Simulation summary

Task: estimate the r2SCAN meta-GGA result for Ir4CaGe6 (I-42m, no. 121).
Answer: ΔHf -0.49 eV atom⁻¹